- post-perovskite magnesium metagermanate, biaxially strained by -2% in the (010) plane: r²SCAN lattice parameter a 2.753 Å, b-axis lattice constant 9.422 Å, length of lattice vector c 6.792 Å, density 5.463 g/cm3, mean NN distance 1.913 Å, minimum distance from Ge to its nearest neighbors 1.872 Å; vs expt.: unstrained MgGeO3 (ilmenite, R-3): density = 4.97 g/cm³
- Pd4Si (Cmmm): HSE E_form -0.62 eV/atom
- Nb4VN5 (Amm2): vdW-DF-cx mean atomic volume 10.3 Å^3/atom
- CaMg2In2N4 (Cm): r²SCAN electron effective mass m* 0.17 m_e
- Hf2SnPtSe8 (P3m1): r2SCAN+rVV10 density 7.332 g/cm3, mean NN distance 2.639 Å, lattice parameter a 3.757 Å, length of lattice vector c 24.13 Å, average distance from the Se site to its 3 nearest neighbors 2.639 Å
- Sc4In3GaO12 (P-1): GGA-PBEsol E_form -2.55 eV/atom
- Hf2Mo2CN2 (Imm2), fixed Hf2Nb2CN2 cell: PET-OMat-S (machine-learned potential) (remark: without LO-TO splitting) highest Γ-point phonon frequency 598 1/cm
- Cu3PSSe3 (Cm): r²SCAN mean atomic volume 19.6 Å^3/atom
- RbK3Tl2I6 (C2): GGA-PBEsol (remark: doubtful) electron effective mass m* 0.40 m_e
- Sc2TiSe4 (Cmmm): r²SCAN D(E) averaged from about 0.2 eV below to about 0.2 eV above EF 0.434 states/eV per atom, near-EF spin polarization 51.42 %, largest local spin magnetic moment μ_spin 1.041 Bohr magnetons
- Rb2Li2ZnCdSe4 (C222), fixed Rb2Li2MgZnSe4 cell: r²SCAN lowest optical-branch frequency at the BZ center (negative for an imaginary mode) 55.60 1/cm, ⟨ε∞⟩ 4.642, directionally averaged long-wavelength refractive index 2.155
- CuAl2SbSe2 (I-4m2): GGA-PBEsol (remark: without LO-TO splitting) highest Γ-point phonon frequency 372 1/cm
- AuPt2 (P-3m1): GGA-PBEsol E_form 0.04 eV/atom
- CrCdInF6 (P312): MS-PBEl orientationally averaged effective hole mass (harmonic average) 2.233 m_e, largest local spin magnetic moment μ_spin 2.867 Bohr magnetons
- fergusonite LuNbO4 (C2/c), -1% biaxial strain in the (001) plane: HSE lowest optical-branch frequency at the BZ center (negative for an imaginary mode) 114.7 1/cm
- MgHfF6 (Fm-3m): DFT-LDA (remark: doubtful) orientationally averaged effective hole mass (harmonic average) 3.307 m_e